Computed values

formula & symmetry & system & theory & remark & result \\
\hline
short-circuited RhAl(110)/HfO$_{2}$(001)/RhAl(110) capacitor with a ferroelectric Pca2_1 film & - & t$_{FE}$ = 8 cation layers, RhAl (CsCl type) strained to the FE, abrupt interfaces, single domain, P referenced to Fm-3m fluorite & r2SCAN+rVV10 & this method missed its lab check; includes any change in the interface's bonding & electron barrier change ΔΦ$_{n}$ upon polarization switching (away from the electrode minus toward it) -0.38 eV; electron barrier for polarization away from the electrode minus that for polarization toward it, with the difference scaled to a thick film -0.34 eV; effective interfacial screening length -0.028 Å \\
polar orthorhombic (Pca21) ZrO$_{2}$ with Ga on 6.25% of the cation sites and compensating vacancies on 1.56% of the O sites & - & film orientation (001), biaxial strain 0%, alloy model: one Zr$_{30}$Ga$_{2}$O$_{63}$ SQS, domain state: single, tensor axes: 1 = long axis, 3 = P direction from the fluorite reference & r²SCAN & not checked against measurements & C$_{11}$ 302 GPa; C$_{22}$ 375 GPa; C$_{33}$ 387 GPa; C$_{23}$ 129 GPa; C$_{13}$ 94 GPa; C$_{12}$ 118 GPa \\
hfac* + NH$_{3}$* → Hhfac* + NH$_{2}$* on Ir(211) & - & Hhfac: hexafluoroacetylacetone (enol), hfac: hexafluoroacetylacetonate & harmonic transition-state theory on r2SCAN+rVV10//rev-vdW-DF2 & the same calculation in rev-vdW-DF2 missed its lab check on barriers & log10(k$_{rev}$/s⁻¹) at 300 °C, per site at unit coverages 0.6 \\
transition state for diffusion of B into the Si-terminated C54-TiSi2(111) surface & - & axes a < b < c, 1.5 B atoms/nm², between its most stable site on the surface and that up to 2.15 Å deep & rev-vdW-DF2 & the clean surface is partly reconstructed & B z-coordinate relative to the top atoms of the clean slab (positive towards vacuum) -0.38 Å; nearest-neighbor B–Si distance 1.99 Å; nearest-neighbor B–Ti distance 2.17 Å; Bader charge of the boron atom -1.39 e \\
AuAl$_{2}$ & Fm-3m, no. 225 & slip by 1/2[1-10] on (111), slip between atomic layers separated by 1.74 Å & r²SCAN & not checked against measurements & unstable stacking fault energy γ$_{usf}$ with relaxation only normal to the slip plane 1361 mJ/m²; normalised shear displacement at the peak of the γ-line, out-of-plane relaxation only 0.5; peak restoring shear stress from the GSFE curve, normal-only relaxation 10.44 GPa \\
the aqueous cleavage of the Si-O bond of SiF3-OSi(OH)3 (a cluster model of SiO2) by water (helped by NH4⁺) & - & 3 further explicit waters, etchant at 1 mol/L, associative path & ωB97M-V/SMD//B3LYP-D4 & this method missed its lab check; the change with temperature is unreliable & free energy of activation ΔG$_{act}$ (80 °C, max. rise from reactants or any prior minimum) 52.0 kJ mol⁻¹; base-10 logarithm of the per-bond Eyring rate in s⁻¹ at 80 °C and an etchant concentration of 1 mol L⁻¹ 5.2 \\
interstitial N at the coincidence interface of NiAl(110) with Ta-terminated WC-type TaN(0001) & - & one solute atom per 1.51 nm², matched at 13:20 surface cells, rotated by 16.1°, TaN strained by 1.5% and -0.6% & r²SCAN & not checked against measurements; an idealized interface, with no sites tried inside the TaN; the host has moments that may be an artifact; the conductor would break within itself first & E$_{seg}$^FS, interstitial solute from bulk NiAl to the TaN fracture surface (negative = bound) -4.35 eV \\
clean Ru(0001) & - & reaction [C4H8O3P]H* + RuO4 → [C4H8O3P]ORuO2(OH)* at a full inhibitor layer of butylphosphonic acid (bound by BuPO3H2 → PC4H10O3* + ½ H2; 5.7 per nm²), 1.57 nm² supercell & r2SCAN+rVV10 & the reference layer relaxed to a lower form & Bader charge of the reacting C atom at the transition state -0.12 e; Bader charge of the reacting H atom at the transition state 0.48 e \\
polar orthorhombic (Pca21) HfO$_{2}$ with Gd on 6.25% of the cation sites and compensating vacancies on 1.56% of the O sites & - & stress-free, one Hf$_{30}$Gd$_{2}$O$_{63}$ SQS, monodomain, 1 = long axis, 3 = polarization direction with fluorite as the nonpolar reference & r2SCAN+rVV10 & not checked against measurements & C$_{44}$ 92 GPa; C$_{55}$ 86 GPa; C$_{66}$ 124 GPa \\
Al(C2H5)(EtCp) adsorbed on Al/Co-terminated CoAl(110) & - & - & rev-vdW-DF2 & this method missed its lab check; the program warned about an electronic state & E$_{f}$ [reference phases: Al(s), CH$_{4}$(g), H$_{2}$(g)] 5.31 eV \\
amorphous InGaZnO$_{4}$ with 6.9 OH groups per square nanometer & - & reaction O-GaMe2* + H2O → O-GaMe(OH)* + CH4 (co-reactant's ligand exchange; following O-H* + GaMe3 → O-GaMe2* + CH4; the grafted Ga is bonded to two O of the surface), 1.16 nm² surface cell & RPBE//r2SCAN+rVV10 & not checked against measurements; one patch of a glass that a learned potential made & E$_{ads}$ of the unreacted molecule (negative = bound) -0.20 eV; overall reaction energy at the best site found, separated reactants to separated products -1.12 eV \\
the reaction Mo(cyclo[C(CH2CH2)CHCHCHCH])* → Mo* + cyclo[C(CH2CH2)CHCHCHCH]* on Mo(110) & - & - & RPBE//rev-vdW-DF2 & the barrier may be far too high, as the path may not begin at the reactant's lowest pose; DFT didn't follow the whole path & activation energy from the adsorbed reactant 0.61 eV \\